compound; symmetry; theory; result
Ag8BaTe6; R-3, no. 148; r2SCAN+rVV10; "electric field gradient (EFG) Vzz at barium nuclei -3.90 ×10²¹ V/m²; EFG asymmetry parameter η at the Ba site 0.00; unsigned quadrupole coupling constant (QCC) of Ba 22.3 MHz; highest nuclear quadrupole resonance frequency of barium 11.1 MHz; electric field gradient (EFG) Vzz at tellurium nuclei -17.7 ×10²¹ V/m²; EFG asymmetry parameter η at the Te site 0.25"
Pd3Si4Y2Zn; P-4m2, no. 115; r2SCAN; "interband part of Im ε(ω) at a photon energy of 3 eV 12; interband part of Im ε(ω) at a photon energy of 5 eV 7.8"
EuGeKS4; P21, no. 4; r2SCAN+rVV10; "spectral reflectance R(λ) at 450 nm 16 %; spectral reflectance R(λ) at 550 nm 13 %; spectral reflectance R(λ) at 633 nm 13 %; spectral reflectance R(λ) at 650 nm 13 %"
F6HfIn2; P-3m1, no. 164; r2SCAN+rVV10; "mean Bader atomic volume of indium 30.0 Å^3; mean Bader atomic volume of hafnium 9.8 Å^3; mean Bader atomic volume of fluorine 17.0 Å^3"